Simulation summary

According to v2-sregTM, InFe3 in Pm-3n has a mean density of states in a window of roughly ±0.2 eV centred on E_F of 0.569 states/eV per atom, a DOS spin polarization near E_F of -26.54 % and a largest local spin magnetic moment μ_spin of 2.573 μB.
According to r2SCAN, Zn3MgSe2Te2 in Cmmm has a mean density of states in a window of roughly ±0.2 eV centred on E_F of 0.258 states/eV per atom.
According to rMGGAC, MoHfPtS6 in P3m1 has a mean density of states in a window of roughly ±0.2 eV centred on E_F of 0.173 states/eV per atom.
According to PBEsol, Ga2CoHf6 in P-62m (at 12 GPa) has a mean density of states in a window of roughly ±0.2 eV centred on E_F of 1.015 states/eV per atom.
According to revTPSS, θ-tantalum(III) nitride in P-6m2 (-3.6% biaxial strain in the (10-10) plane) has a mean density of states in a window of roughly ±0.2 eV centred on E_F of 0.041 states/eV per atom.
According to r2SCAN, NbHfPb2O6 in Fm-3m has a mean density of states in a window of roughly ±0.2 eV centred on E_F of 0.432 states/eV per atom and a ΔE (vs. P4/mmm phase) of 6.12 meV/atom.
According to r2SCAN, Sn3Ti3Ta2Zr in Amm2 (on the lattice of Hf2ZrTi3Sn3) has a mean density of states in a window of roughly ±0.2 eV centred on E_F of 0.671 states/eV per atom, an arithmetic mean of the Voigt and Reuss shear moduli of 29.75 GPa, a polycrystalline Young's modulus (Hill) of 81.87 GPa, a Poisson's ratio (Hill) of 0.376, a longitudinal sound speed in the polycrystalline material of 4.181 km s⁻¹ and a shear sound speed (polycrystalline) of 1.865 km s⁻¹.
According to r2SCAN, fluorite-type platinum dialuminide in Fm-3m (+2% uniaxial strain along [111]) has a mean density of states in a window of roughly ±0.2 eV centred on E_F of 0.379 states/eV per atom, a mean magnitude of the group velocity on the Fermi surface of 10.28 10⁵ m/s, an energy relative to the unstrained structure of 3.320 meV/atom and a uniaxial normal stress (compression negative) of 2.886 GPa.
According to r2SCAN, Nb2Sn in P63/mmc has a mean density of states in a window of roughly ±0.2 eV centred on E_F of 0.896 states/eV per atom.
At the LDA level, Fe4PtPdNi2 in Cmmm (at 5 GPa) shows a mean density of states in a window of roughly ±0.2 eV centred on E_F of 0.704 states/eV per atom, a DOS spin polarization near E_F of -18.88 %, a largest local spin magnetic moment μ_spin of 2.567 μB and an orbital moment of the most magnetic element of 0.057 μB.
At the r2SCAN level, Ga3Au4La in P4/mmm shows a mean density of states in a window of roughly ±0.2 eV centred on E_F of 0.451 states/eV per atom.
According to TM, NiW3 in Pm-3n has a mean density of states in a window of roughly ±0.2 eV centred on E_F of 1.020 states/eV per atom.
At the PBEsol level, D019 InTi3 (+1% biaxial strain in the (0001) plane) shows a mean density of states in a window of roughly ±0.2 eV centred on E_F of 0.993 states/eV per atom, an energy relative to the unstrained structure of 1.441 meV/atom and a mean biaxial stress (tension positive) of 2.228 GPa.
According to PBEsol, Sn3Pd7 in C2/m (+3% biaxial strain in the (001) plane, other dimensions held) has a mean density of states in a window of roughly ±0.2 eV centred on E_F of 0.431 states/eV per atom, an energy relative to the unstrained structure of 30.08 meV/atom and a mean biaxial stress (tension positive) of 9.056 GPa.
At the MS2 level, WC-type niobium(III) nitride (+0.75% shear strain between [1-100] and [0001]) shows a mean density of states in a window of roughly ±0.2 eV centred on E_F of 0.092 states/eV per atom.
At the WC level, Pt3BaSi in P4/nmm shows a mean density of states in a window of roughly ±0.2 eV centred on E_F of 0.243 states/eV per atom.
At the r²SCAN+rVV10 level, CuTa in P21/m shows a mean density of states in a window of roughly ±0.2 eV centred on E_F of 0.639 states/eV per atom and a mean magnitude of the group velocity on the Fermi surface of 3.879 10⁵ m/s.
According to revTPSS, Lu2AsSb in R-3m (on the lattice of Y2AsSb) has a mean density of states in a window of roughly ±0.2 eV centred on E_F of 0.142 states/eV per atom.
At the r2SCAN level, AlPt2Mn in Cmmm (+3% biaxial strain in the (010) plane) (remark: not the ground state) shows a mean density of states in a window of roughly ±0.2 eV centred on E_F of 0.366 states/eV per atom, a mean magnitude of the group velocity on the Fermi surface of 6.425 10⁵ m/s, a DOS spin polarization near E_F of 15.63 %, a largest local spin magnetic moment μ_spin of 4.165 μB, an orbital moment of the most magnetic element of 0.027 μB and an energy relative to the unstrained structure of 13.64 meV/atom.
According to r²SCAN+SOC, W2V5 in R-3m (on the lattice of Ta5W2) has a mean density of states in a window of roughly ±0.2 eV centred on E_F of 1.446 states/eV per atom.
According to TM, In3Cu2Ti3 in P-62m (+1.6% biaxial strain in the (0001) plane, other dimensions held) has a mean density of states in a window of roughly ±0.2 eV centred on E_F of 0.740 states/eV per atom, a DOS spin polarization near E_F of -37.87 % and a largest local spin magnetic moment μ_spin of 0.178 μB.
According to v2-sregTM, InBa2SbP in P21/m (at 0.5 GPa) has a mean density of states in a window of roughly ±0.2 eV centred on E_F of 0.468 states/eV per atom.
At the PBEsol level, CoTiGe in P-62m shows a mean density of states in a window of roughly ±0.2 eV centred on E_F of 0.824 states/eV per atom, a DOS spin polarization near E_F of 5.22 % and a largest local spin magnetic moment μ_spin of 0.117 μB.
At the r2SCAN level, chromium diboride in R-3m (-2.4% biaxial strain in the (10-10) plane) shows a mean density of states in a window of roughly ±0.2 eV centred on E_F of 0.356 states/eV per atom, an energy relative to the unstrained structure of 22.17 meV/atom and a mean biaxial stress (tension positive) of -19.72 GPa.